Calculations on intermetallic LaPtIn3 in I4mm (biaxially strained by -2% in the (001) plane) with HSE06 yield a cell volume per atom of 24.7 Å3/atom. With PBEsol, we obtain for intermetallic In3Al in Cmmm (remark: without LO-TO splitting) a top zone-centre optical mode of 163 cm⁻¹. Calculations on VNbC2 in R-3m with HSE06 yield a density of states within about 0.2 eV of the Fermi energy of 0.322 states/eV per atom and a ⟨v_F⟩ of 6.122 10⁵ m/s. With SevenNet-l3i5 (machine-learned potential), we obtain for Y3Ru2In in P4/mmm (+2% biaxial strain in the (110) plane) a cell volume per atom of 22.9 Å3/atom. Calculations on CsRbLi2I4 in Imm2 with r2SCAN yield an average electronic part of the relative permittivity of 2.918 and a zero-frequency electronic refractive index (directional average) of 1.708. Calculations on BSe in R-3m (under an applied pressure of 0.5 GPa) with r2SCAN+D3(BJ) (remark: without LO-TO splitting) yield a top zone-centre optical mode of 1047 cm⁻¹. With MACE-MPA-0+D3(BJ) (machine-learned potential), we obtain for Ba3Sr3Te2Se4 in C2 a frequency of the lowest Γ-point optical mode (negative values denote imaginary frequencies) of 58.22 cm⁻¹. With r2SCAN, we obtain for intermetallic RuIn3 in P42/mnm (biaxially strained by +2.4% in the (110) plane) an ε_zz (z normal to the (110) plane) of -1.510 %.